Calculated properties

| Formula | Method | Remark | Result |
|---|---|---|---|
| film of CdY on amorphous HfO₂ | r2SCAN meta-GGA | a learned potential made the glass | separated-electrode WF 2.97 eV; work of separation with slabs frozen at the interface geometry 3.27 J/m^2 |
| Fm-3m AgBr(100) on Fm-3m BaTe(100) | r²SCAN+rVV10 | - | work per unit area to separate the interface into two free surfaces 0.644 J/m^2; d_min (film–substrate) 2.68 Å; interface dipole 0.881 eV |
| P-62m Yb3Si5(10-10) on P63mc CdS(10-10) | r²SCAN+rVV10 | this method failed a lab check: work of separation | work per unit area to separate the interface into two free surfaces 1.32 J/m^2 |
| GaSe(0001) (P6₃/mmc) covered by cubic PbSe(111) | r²SCAN+rVV10 | - | work per unit area to separate the interface into two free surfaces 0.189 J/m^2; d_min (film–substrate) 3.47 Å; interface dipole 0.0770 eV |
| tetragonal CuGaSe₂(101) covered by trigonal MgBr₂(0001) | r²SCAN+rVV10 | - | work per unit area to separate the interface into two free surfaces 0.162 J/m^2; d_min (film–substrate) 3.51 Å; interface dipole -0.0702 eV |
| cubic GaN(100) covered by rock-salt MgO(100) | r²SCAN+rVV10 | - | work per unit area to separate the interface into two free surfaces 1.33 J/m^2; d_min (film–substrate) 1.91 Å; interface dipole -1.23 eV |
| cubic Si(111) covered by TiO₂(101) (I4₁/amd), coincidence cell 2 | r²SCAN+rVV10 | - | d_min (film–substrate) 1.69 Å |
| γ′-Cu₃Al(001) covered by C40 TaGe₂(0001) | r²SCAN+rVV10 | - | work per unit area to separate the interface into two free surfaces 3.24 J/m^2; d_min (film–substrate) 2.39 Å; V_CPD -0.306 eV |
| R-3m PtCoO2(01-12) on P42/mnm TiO2(100) | r²SCAN+rVV10 with HSE06 band edges | this method failed a lab check: a barrier's change between two metals on one substrate | n-SBH 0.498 eV; p-SBH 2.88 eV |
| film of AlSi₃ on amorphous Al₂O₃ | r2SCAN meta-GGA | a learned potential made the glass; this method failed a lab check: effective work function on HfO₂ | Φ_m,eff 3.81 eV |
| F-43m CdSe(110) on I-42d CuGaS2(110) | r²SCAN+rVV10 with HSE06 band edges | - | E_v(CdSe) - E_v(CuGaS₂) -0.499 eV; E_c(CdSe) - E_c(CuGaS₂) -1.29 eV |
| cubic CsAu(110) on a TiO₂(110) (P4₂/mnm) substrate | r²SCAN+rVV10 with HSE06 band edges | - | E_v(CsAu) - E_v(TiO₂) 2.83 eV; E_c(CsAu) - E_c(TiO₂) 0.527 eV |
| SnS2 on GeS | r²SCAN+rVV10 with HSE06 band edges | this method failed a lab check: barrier for holes | E_v(GeS) - E_v(SnS₂) 1.77 eV |
| hexagonal Si₃N₄(101̄0) covered by cubic BeS(110) | r²SCAN+rVV10 | - | work per unit area to separate the interface into two free surfaces 1.18 J/m^2; d_min (film–substrate) 1.60 Å; interface dipole 0.00239 eV |
| Fm-3m Fe3Si(111) on Fm-3m BaF2(111) | r²SCAN+rVV10 | - | d_min (film–substrate) 1.92 Å; interface dipole 1.71 eV |
| antifluorite Li₂O(111) on a tetragonal CuGaSe₂(101) substrate | r²SCAN+rVV10 with HSE06 band edges | - | E_v(Li₂O) - E_v(CuGaSe₂) -1.39 eV; E_c(Li₂O) - E_c(CuGaSe₂) 3.92 eV |